With r2SCAN, we obtain for YSc2In3Te6 [C2/m] a lowest ω_opt(Γ) (< 0 if imaginary) of 37.13 cm⁻¹.

Calculations on Ru6Ge2Si [P-6] with HSEsol yield a volume of 13 Å³ per atom.

Calculations on HfO2 [P-3m1] with r2SCAN+D3(BJ) yield a lowest ω_opt(Γ) (< 0 if imaginary) of 280.9 cm⁻¹.

Calculations on LaTiTaO6 [P-31c] (-0.5% equibiaxial strain in (0001)) with optB88-vdW yield a theoretical Eg (direct) of 3.595 eV.